crystal & symmetry & case & functional & remark & result \\
\hline
amorphous Al$_{2}$O$_{3}$/amorphous In$_{3}$GaZn$_{2}$O$_{8}$ heterostructure & - & In atom (bonded to 5 O at 2.07 to 2.44 Å; 5.2 Å from the defect's centre; 0.6 Å into the amorphous Al2O3 from the interface) at an O vacancy with added H (charge +3; 0.9 Å into the amorphous In3GaZn2O8 from the interface) in a stack & HSE06 ΔSCF & atoms' shifts narrowly missed their lab check; one small model of the interface; includes a wider rearrangement of the stack; atoms move off their sites; the passivant doesn't stay bonded at the defect; includes this model's interface dipole & In 3d core-level shift with respect to the mean binding energy in the interior of a-In$_{3}$GaZn$_{2}$O$_{8}$ without the defect 1.46 eV \\
α-cristobalite SiO2(101) with 4.9 F per nm² & - & N atom (in C6H18N3Zr; bonded to 2 C and Zr; one of 2 alike) of reacted Zr(NMe2)4 (split into C6H18FN3Zr (with F from the slab, on O and Si) and C2H6N (on Si)), coverage 0.61 per nm² & HSE06 ΔSCF on r2SCAN+rVV10 geometries & its lab check passed, but had no case like this; other products may be lower & E$_{B}$(N 1s) (adsorbate-free surface E$_{vac}$ = 0, calibrated to one experimental line) 404.20 eV \\
iPrOH adsorbed on hydroxylated monoclinic HfO2(-111), with 2.3 terminal OH, 2.3 bridging OH and 2.3 H2O per nm² & - & coverage 0.76 × 10¹⁴ cm⁻², molecular state & RPBE-D3//r2SCAN+rVV10 & not checked against measurements & energy of adsorption, negative when adsorption is favorable -0.99 eV \\
the reactant complex of the gas-phase ligand exchange InH(CH3)2 + BH3 → InH2(CH3) + BH2CH3 & - & singlet & PW6B95-D3(BJ)//ωB97X-D3(BJ) & not checked against measurements & enthalpy change from the free reactants at 298 K -149.9 kJ/mol \\
AbBcBbA BcCaCcB → AbBcBbA CaAbAaC interlayer slide in parallel bilayer MoSi$_{2}$N$_{4}$ & - & stacking notation starts at the bottom, capitals mark anions & optB86b-vdW & not checked against measurements; this method probably binds layers somewhat too strongly & interlayer adhesion energy 26.75 meV Å⁻²; energy barrier for interlayer sliding 11.58 meV per unit cell; lateral sliding barrier divided by the in-plane cell area 1.587 meV Å⁻² \\
CSi & P6$_{3}$mc & C PKA, 4H structure, one of the nonequivalent lattice sites, 4-fold coordinated by Si, 192-atom simulation cell, T = 0 K, initial velocity along [0.01 0.04 -0.05 1] at 69° to a nearest-neighbor direction, aimed 0.1 Å wide of the Si atom 3.1 Å ahead & r2SCAN molecular dynamics & not checked against measurements; from the kinematics of one head-on collision with a free atom & lowest Xe ion impact energy that can deliver the threshold recoil for any residual damage 210 eV; minimum electron kinetic energy to reach the recoil threshold for any residual lattice damage 278 keV \\
hexagonal La$_{2}$O$_{3}$ & - & $\mathrm{Hf_{La}}$-$\mathrm{Hf_{La}}$ pair, charge +1, spin 1/2, about C1 symmetry, nucleus: O with 1 Hf at 2.02 Å and 3 La at 2.46 to 2.72 Å, part of the defect, 2.02 Å from the atom with the most spin & r2SCAN on HSE06 geometries & this charge is never the stable one; in a test radical the isotropic part was over 25% off the all-electron value & isotropic hyperfine interaction with the oxygen-17 nucleus -9.12 MHz; anisotropic ¹⁷O hyperfine coupling constant b (A∥ = a + 2b) -1.15 MHz \\
Si₂Ge-back-bonded Ge dangling bond near the interface of SiO$_{2}$ with strain-free Si$_{0.5}$Ge$_{0.5}$(001) & - & 0.5 Å into the Si0.5Ge0.5 from interface 2, total charge +1, reaction: Ge-H + H in a bond of the channel → bare Ge + H2 & r2SCAN + transition-state theory with a kT/h prefactor & one path at one site in one model; the reactants have a lower arrangement; the same calculation in HSE06 missed its lab check & log10 k$_{f}$ (k$_{f}$ in s⁻¹, ZPE-corrected) at 125 °C 2.0; log10 k$_{f}$ (k$_{f}$ in s⁻¹, ZPE-corrected) at 400 °C 6.7 \\
Mg in place of Ga paired with Hf in place of Ga at the 180° domain wall on (21-30) in wurtzite GaN & - & an IDB* with a kink every 2½ cells, whose step moves those kinks, charge 0, defect at (0.333, 0.667, 0) and (-0.667, -0.333, 0) of the non-polar parent's cell, one defect per 87 Å² of wall & PBEsol on r2SCAN+rVV10 geometries & not checked against measurements & maximum cumulative energy rise as the domain wall passes the defect, easier direction 1.223 eV; highest overall energy barrier for domain-wall motion past the defect in the harder direction 1.298 eV; pristine-wall migration barrier for the same area of wall 1.095 eV \\
ordered Hf$_{0.5}$Zr$_{0.5}$O$_{2}$ & Pc & $\mathrm{Ga_{Hf}}$-$\mathrm{V_{O}}$ pair, at an O site coordinated by 2 Hf and 1 Zr (mean distance 2.11 Å), magnetic moment 0 μB in charge state -1 and 1 μB in charge state -2 & HSE06 & the host also self-traps holes; such energies were too low in their lab check & vertical transition energy for radiative hole capture, initial charge state -2 4.22 eV \\
the intermediate in the aqueous cleavage of the Si-N bond of Si(OH)3-NHSiH3 (a cluster model of silicon nitride) by H3PO4 & - & 6 further explicit waters, etchant at 1 mol/L, associative path; at this point: adduct & ωB97M-V/SMD//B3LYP-D4 & - & Wiberg bond order between the central Si and the leaving N 0.41; IAO partial charge of the central Si 1.85 e; net atomic charge of the leaving N from IAO population analysis -0.93 e \\
C & Fd-3m & N on C's site next to Sn on C's site, charge -1, Cs symmetry & HSE06 at r2SCAN's lattice & - & ⟨d(N–C)⟩ over 2 C neighbors of the defect N 1.347 angstrom \\
isolated Cu(ads) at step B (triangular microfacet) of Ag(111) & - & - & transition-state theory on PBEsol with r2SCAN+rVV10's prefactor & the same calculation in r2SCAN+rVV10 missed its lab check on barriers; the prefactor is assumed, and may be tenfold off & frequency per pathway of exchange descent at the step edge at 25 °C 3.5e+09 s⁻¹; frequency per pathway of exchange descent at the step edge at 100 °C 1.2e+10 s⁻¹; frequency per pathway of exchange descent at the step edge at 250 °C 5.4e+10 s⁻¹ \\
otherwise chlorine-terminated Si(001)-2×1 surface & - & reaction F* + H* → HF(g) (recombinative desorption) at the two atoms of one dimer (Si-F and Si-H), simulation cell of area 2.36 nm² & HSE06-D3(BJ)//r2SCAN+rVV10 with a ωB97M-V cluster correction & r2SCAN+rVV10 missed its lab check on barriers; the saddle may be that of another motion & activation energy 2.82 eV; reverse activation barrier E$_{a}$,r with respect to the adsorbed products 0.14 eV; effective activation barrier E$_{eff}$ (maximum height of any state above any preceding state, desorption included) 3.23 eV \\
a single Rh adatom at a B step (with a triangular microfacet) of Zn(0001) & - & - & RPBE & the same calculation in r2SCAN+rVV10 missed its lab check on barriers; probably depends on the cell's size & E$_{d}$ on the upper terrace (hop mechanism) 1.057 eV \\
t-Hf$_{0.5}$Zr$_{0.5}$O$_{2}$:Tm (P42/nmc) with 12.5% Tm on the cation sublattice and 3.12% charge-compensating V_O on the O sublattice & - & σ = 0, single SQS configuration, Hf$_{14}$Zr$_{14}$Tm$_{4}$O$_{62}$ & HSE06 on r2SCAN+rVV10 geometries & not checked against measurements; 4f levels left out & offset of the highest occupied level from that of the polar Pca2_1 phase, aligned at the anions 0.02 eV; conduction-band-minimum shift from the polar Pca21 phase's value, anion-aligned 0.28 eV \\